Calculated properties

With r2SCAN, we obtain for rhombohedral La6RuRhPt2 (R3) an E_form of -0.74 eV per atom. With r2SCAN, we obtain for tetragonal Pd5SbAs (P4/mmm) an E_form of -0.40 eV per atom. With r2SCAN, we obtain for orthorhombic Ba2Ni3Si5 (Ibam) an E_form of -0.43 eV per atom. Calculations on tetragonal BaRhPtIn2 (P4/nmm) with r2SCAN yield an E_form of -0.68 eV per atom. With r2SCAN, we obtain for orthorhombic CeTc4P2 (Cmmm) an E_form of -0.80 eV per atom. With r2SCAN, we obtain for tetragonal HfTa4Ru5 (P4/mmm) an E_form of -0.44 eV per atom. Calculations on orthorhombic Rb2GaSb2 (Pnma) with r2SCAN+rVV10 yield an E_form of -0.54 eV per atom. With r2SCAN, we obtain for Rh2HfSi (Cmcm) an E_form of -1.03 eV per atom. With r2SCAN, we obtain for orthorhombic Hf3Mn (Immm) an E_form of 0.02 eV per atom. With r2SCAN, we obtain for Ba2ZrW2N6 (R-3m) an E_form of -1.07 eV per atom. Calculations on Cs2ZnFe(CN)6 (Fm-3m) with r2SCAN yield an E_form of -0.22 eV per atom. Calculations on monoclinic La2AgF8 (C2/m) with r2SCAN yield an E_form of -3.53 eV per atom.